{"compound": "monoclinic Ag1 I6 Ta1", "space_group": "C2/m", "method": "HSE06+D3", "crystallographic density Dx [g/cm3]": 5.610, "mean distance to the closest neighbouring atom [angstrom]": 2.767, "a [angstrom]": 7.388, "b lattice parameter [angstrom]": 12.52, "c [angstrom]": 7.247, "lattice parameter β (conventional cell) [°]": 112.0}
{"compound": "trigonal Ca3 Nb2 O9 Ti1", "space_group": "P-3m1", "method": "DFT (r2SCAN)", "crystallographic density Dx [g/cm3]": 4.468, "mean distance to the closest neighbouring atom [angstrom]": 2.118, "a [angstrom]": 5.580, "c [angstrom]": 6.863, "mean distance between the calcium site and the 12 closest atoms [angstrom]": 2.795}